{"compound": "individual Mo atom on an uncovered NiAl(110) substrate", "method": "r2SCAN+rVV10", "remark": "functionals disagree on its spin", "shortest distance to an Ni atom at the transition state of the lowest-barrier hop [Å]": 2.40, "elevation above the unadsorbed surface's outermost atom at the activated state of the easiest hop [Å]": 1.98, "q_Bader at the saddle point of the easiest hop [e]": 0.09, "Hirshfeld spin moment (absolute value) of the diffusing adatom at the top of the lowest hopping barrier [Bohr magnetons]": 4.03}
{"compound": "isolated Ru adatom on a pseudomorphic Ni monolayer on Co(0001)", "method": "RPBE", "remark": "the added element's arrangement is assumed", "nearest-neighbor Ni distance at the lowest-energy site [Å]": 2.37, "Δz from the clean surface's topmost atom, at the most stable binding site [Å]": 1.84, "atoms-in-molecules (AIM) charge at the lowest-energy site [e]": 0.01, "absolute value of the Hirshfeld-projected spin moment on the adatom, most stable site [Bohr magnetons]": 2.38, "E_hcp − E_fcc [eV]": -0.083}